First-principles data

At the ωB97X-D3(BJ) level, gaseous ZrH(vinyl)3⁻ (doublet, rearranged, anion of: hydridotrivinylzirconium) shows a minimum internuclear distance r_min(Zr–H) of 1.946 angstrom and a minimum internuclear distance r_min(Zr–C) of 2.191 angstrom.